DFT results

Compound  Space group  System  measured  Method  Remark  Result
rhombohedral N40Y17Zr20  R-3m, #166  -  -  DFT-PBEsol  -  cell volume per atom 13.2 A^3/atom
hexagonal BLiSi  P-6m2, #187  -  -  DFT-r2SCAN  -  shear modulus 117 GPa; modulus of elasticity 262 GPa
cubic Co3Rh3Ta2  Im-3m, #229  double counting: fixed, kelvin: 600  -  r2SCAN+DMFT at 600 K with a fixed double counting  -  magnetic-ion contribution to the states at the poorer edge of the DMFT gap (0 if there is no gap or a wide band sets it) 0.00 %
hexagonal Ge2Nb9S6  P-62m, #189  -  -  DFT-r2SCAN  -  decomposition energy (negative if stable) 64 meV/atom; D(EF) 0.52 per eV per atom
trigonal As2Cl9Rb2Tl  P-3m1, #164  -  -  r2SCAN+rVV10  -  cell volume per atom 27.2 A^3/atom
chalcopyrite copper indium sulfide  I-42d, #122  (110) facet  -  DFT-r2SCAN  on (110), next to In and S  r2SCAN activation energy for dissociation of adsorbed H2 0.77 eV; H2 dissociation barrier starting from the gas-phase molecule at the r2SCAN level 0.7 eV; r2SCAN final-state (FS) energy of H2 split into neighbouring adsorbates -0.20 eV; energy of the H2 dissociation transition state with the r2SCAN functional 0.70 eV
trigonal Cu2GeS2Se2Sr  P3121, #152  -  -  DFT-HSE06  -  calculated bandgap energy 2.02 eV
hexagonal Ce2Co3Ga  P63/mmc, #194  -  -  DFT-r2SCAN  -  shear modulus 20 GPa; modulus of elasticity 56 GPa
trigonal B30C6Mg2N24Sr  P-3, #147  -  -  DFT-r2SCAN  -  mass density 2.39 g/cm^3; cohesive energy Ec 6.58 eV/atom
γ-nickel  -  -  shear modulus = 73 GPa (approximate, depends on sample preparation), Young's modulus = 207 GPa (bulk)  DFT-r2SCAN  -  shear modulus 110 GPa; modulus of elasticity 283 GPa
tetragonal Au2BeO4  I41/amd, #141  -  -  DFT-HSE06  -  calculated bandgap energy 2.88 eV
GaOF  Pmmn  (001) surface  -  r2SCAN+rVV10  -  semilocal IP 8.36 eV; χ (semilocal DFT) 4.77 eV
Zn5S3F4  P21212  -  -  r2SCAN+rVV10  -  incompressibility 92 GPa
tetragonal KO4YZr  P-421m, #113  -  -  DFT-PBEsol  -  shear modulus 45 GPa; modulus of elasticity 115 GPa
tetragonal CuFeS4Si  I-4, #82  -  -  DFT-r2SCAN  -  net magnetization 0.00 μB per atom
orthorhombic NO4ScZr2  Cmcm, #63  -  -  DFT-r2SCAN  -  cell volume per atom 13.9 A^3/atom